Calculated properties

- a-Tm0.6Al0.4O1.5/GaN heterojunction: r²SCAN (remark: a learned potential made the glass) insulator density 6.974 g/cm³, insulator's optical permittivity 3.360
- FeNi(001) on top of hexagonal MoTe2(0001): r2SCAN+rVV10 with HSE06 band edges (remark: this method failed a lab check: a barrier's change between two metals on one substrate) electron barrier 0.40 eV, hole barrier 0.81 eV
- V3Pt on Ge(001): r2SCAN with HSE06 band edges (remark: this method failed its lab check) electron barrier 0.66 eV, hole barrier 0.00 eV
- Ti3Pt contact on Ge(111): r2SCAN with HSE06 band edges (remark: this method failed its lab check) electron barrier 0.03 eV, hole barrier 0.62 eV
- Lu2O3(100) on top of AgTaF6(001): r2SCAN+rVV10 work of separation 1.95 J/m², shortest distance across 1.84 Å, interface dipole -0.33 eV
- TaN(10-10) [P-6m2] on top of CoO(100): r2SCAN+rVV10 shortest distance across 1.97 Å, interface dipole 1.88 eV
- F-43m BN(110) on Pbam PbZrO3(100): r2SCAN+rVV10 with HSE06 band edges valence offset (film less substrate) -1.68 eV, conduction offset (film less substrate) 0.58 eV
- V5Si3(110) on top of Sb2Te(0001): r2SCAN+rVV10 work of separation 2.36 J/m², shortest distance across 2.60 Å, contact potential -0.06 eV
- La2Zr2O7(110) on top of CrSi2(10-10): r2SCAN+rVV10 shortest distance across 1.71 Å
- ZrPt3 contact on Si(111): r2SCAN with HSE06 band edges (remark: this method failed its lab check) electron barrier 0.61 eV, hole barrier 0.51 eV
- LaZn5 on Si(111): r2SCAN with HSE06 band edges (remark: this method failed its lab check) electron barrier 0.41 eV, hole barrier 0.71 eV
- In(101) on top of SrZnO2(001): r2SCAN+rVV10 shortest distance across 2.23 Å, interface dipole 0.99 eV